{"compound": "Ti3VIr2O", "space_group": "Fd-3m", "method": "DFT (r2SCAN)", "calculated band gap [eV]": 0.00}
{"compound": "Na2Be5O6", "space_group": "P-4m2", "method": "hybrid DFT (HSE06)", "calculated band gap [eV]": 5.51}
{"compound": "Li2Y2Ge3", "space_group": "Cmcm", "method": "DFT (r2SCAN)", "calculated band gap [eV]": 0.00}
{"compound": "Gd3TiO5N", "space_group": "Cmc21", "method": "hybrid DFT (HSE06)", "calculated band gap [eV]": 4.34}
{"compound": "scheelite-type BaWO4", "space_group": "I41/a", "method": "hybrid DFT (HSE06)", "calculated band gap [eV]": 6.30}
{"compound": "K2CuSiO4", "space_group": "Pca21", "method": "hybrid DFT (HSE06)", "calculated band gap [eV]": 3.14}
{"compound": "CuIrTe4", "space_group": "R-3", "system": "NM calculation", "method": "r²SCAN+rVV10", "calculated band gap [eV]": 0.00}
{"compound": "ThPdSn", "space_group": "F-43m", "method": "hybrid DFT (HSE06)", "calculated band gap [eV]": 0.53}
{"compound": "CsSn15Te15F", "space_group": "P1", "method": "r²SCAN+rVV10", "calculated band gap [eV]": 0.42}
{"compound": "CaO2", "space_group": "C2/c", "method": "hybrid DFT (HSE06)", "calculated band gap [eV]": 5.30}
{"compound": "Bi2PtO4", "space_group": "Cmce", "method": "r²SCAN+D4", "calculated band gap [eV]": 0.09}
{"compound": "CaGa2O4", "space_group": "P21/c", "method": "DFT (r2SCAN)", "calculated band gap [eV]": 3.57}